crystal  space group  theory  remark  AuPb4–AgPb4 mixing energy (Ccce endmembers as reference) [meV/atom]
AgAuPb8  C222  DFT (PBE)  doubtful: it includes the strain energy of another functional's geometry  0.279